normal spinel magnesium aluminate, Cu at the Mg position, 1 out of 8 by DFT-r2SCAN (remark: doubtful: the run may have ended in a false, metastable or unconverged electronic or spin state) => largest spin moment on one atom 0.670 μB
Ba8GaFe3Se4 (space group Cm) by DFT-HSE06 => largest spin moment on one atom 3.101 μB
MnGeS4 (space group C2/m), sheet, 1 monolayer by DFT-HSE06 => largest spin moment on one atom 3.369 μB
AuCu3-type uranium trialuminide(111) slab, thickness t = 4.9 Å by DFT-HSE06 (remark: not the ground state; doubtful: differences from other cells or methods may come from unequal k-meshes, smearings or other settings) => largest spin moment on one atom 2.198 μB
Ba2OFAt (space group C2/m), La substituting for Ba (5-fold site), 1 in 12 by r2SCAN+rVV10 (remark: doubtful: the result may have an error that comes from the set-up or the analysis) => largest spin moment on one atom 0.057 μB
Zr6S3Se8Cl, sheet, intermediate defect pair by mTASK => largest spin moment on one atom 0.008 μB
CrGeO4(110) slab (space group I4_1md), thickness t = 8.8 Å by HSEsol => largest spin moment on one atom 1.947 μB
BaSr2Mn2Si4O14 (space group C2) by DFT-r2SCAN => largest spin moment on one atom 3.433 μB
orthorhombic GdVO3 by DFT-HSE06 (remark: not the ground state) => largest spin moment on one atom 6.937 μB
CaV2O6 (space group C2/m), Ge substituting for O (site 3 of 3), 1 in 18 by SCAN (remark: doubtful: differences from other cells or methods may come from unequal k-meshes, smearings or other settings) => largest spin moment on one atom 1.018 μB
BaCaCuBiO5 (space group P4mm) by HISS => largest spin moment on one atom 0.784 μB
elpasolite Rb2NaCrF6(110) slab, thickness t = 8.9 Å by HISS => largest spin moment on one atom 2.588 μB